Calculated properties

We ran r²SCAN with half a core hole on an O atom (neighbours In at 2.01 Å (which has 6 O), In at 2.10 Å (6 O), In at 2.11 Å (6 O)) in amorphous In-Ga-Zn oxide (In:Ga:Zn = 10:1:1) (defect-free, quenched sample 7, 1 eV broadening, energy scale calibrated to ZnO's measured peak) (remark: such values missed their lab check; a learned potential made the glass) and found that its location of the 5th of 5 maxima in the O K-edge absorption cross-section is 545.8 eV.